Calculated properties

Task: estimate the PET-OMat-S (machine-learned potential) result for Ca₂CdAg [P4/mmm, No. 123].
Answer: mixing enthalpy with respect to Pm3̄m CaAg and Pm3̄m CaCd 14.86 meV per atom